First-principles data

RuZr6Te2 in P-62m, hexagonal | r2SCAN meta-GGA | ħΩ_p: 3.5 eV | Fermi velocity vF (rms): 0.40 ×10⁶ m/s | Fermi-level density of states g(EF) summed over spin: 0.65 per eV per atom | λ: 0.61 | λtr: 0.71 | energy below which phonons contribute 50% of the transport coupling constant λtr: 13 meV
HgSnS in P3m1, holes | r2SCAN with spin–orbit coupling (remark: The undoped crystal's own electrons and holes change the coefficient by 10 μV/K or more up to 10¹⁹ per cm³ at 600 K and up to 10¹⁹ at 900 K, and the second set's often at heavier doping and lower temperature too. Those values, of which some even have their sign reversed, hang on the gap, and on giving electrons and holes the same relaxation time. r2SCAN usually makes a gap too narrow. HSE06 gives these bands a gap of 0.62 eV) | thermopower S with 1e+18 carriers/cm³ at 900 K: -55 uV/K | thermopower S with 1e+19 carriers/cm³ at 900 K: 108 uV/K | thermopower S with 1e+20 carriers/cm³ at 900 K: 239 uV/K | thermopower S with 1e+21 carriers/cm³ at 900 K: 88 uV/K